BeCd2Te3 in P3m1, +2.4% biaxial strain in the (0001) plane, other dimensions held; DFT (PBEsol); computed smallest direct gap: 0.986 eV
HgTl2PbBr4 in C2/m; r2SCAN meta-GGA; volume: 34.5 Å³/atom
La3NOSeS in Cm; HSE06 hybrid DFT; computed band gap: 2.83 eV
Ca2RuIrGaSi in Pmm2; DFT (PBEsol); density of states within about 0.2 eV of the Fermi level: 0.316 states/eV per atom; shear modulus (Hill average): 42.05 GPa; Young's modulus (Hill average): 103.8 GPa; Poisson's ratio (Hill average): 0.235; longitudinal speed of sound in a polycrystal: 4.335 km/s; transverse speed of sound in a polycrystal: 2.553 km/s
ZrW2S6 in C2/m; rVV10; formation energy: -0.99 eV/atom
Y4GaN5 in Immm; optB88-vdW (remark: doubtful: it includes the strain energy of another functional's geometry); formation energy: -1.59 eV/atom
NbAu6Ga in P4/mmm; DFT-LDA; computed band gap: 0.00 eV
AgMgZn4 in P-6; DFT-LDA; density of states within about 0.4 eV of the Fermi level: 0.208 states/eV per atom
NbAuAl in Cmcm; DFT (PBEsol); density of states within about 0.4 eV of the Fermi level: 0.719 states/eV per atom
Cu2SiTe3 in Cm; SevenNet-0 (machine-learned potential); volume: 26.5 Å³/atom
NbCoNiAl in F-43m, +1% uniaxial strain along [111]; SevenNet-l3i5 (machine-learned potential) (remark: without LO-TO splitting); highest zone-center phonon: 256 cm-1
Ag3AuS2 in R32; DFT (PBEsol); elastic constant C13: 39.28 GPa; elastic constant C33: 69.48 GPa; elastic constant C44: 1.99 GPa; Poisson's ratio (Hill average): 0.449